YAgSe2 in P-421m was studied in r2SCAN, where its volumetric mass density equals 5.99 g cm⁻³, its E_hull (compound itself excluded from the hull) equals -11 meV atom⁻¹ and its energy of cohesion equals 4.45 eV per atom. Experiment gives YAgSe2 (orthorhombic, AgErSe2 type, P212121) a density of 5.79 g/cm³ (X-ray density).
K2Lu3O(PO4)3 in P63/m was studied in r2SCAN, where its volumetric mass density equals 5.71 g cm⁻³, its E_hull (compound itself excluded from the hull) equals 33 meV atom⁻¹ and its energy of cohesion equals 6.02 eV per atom.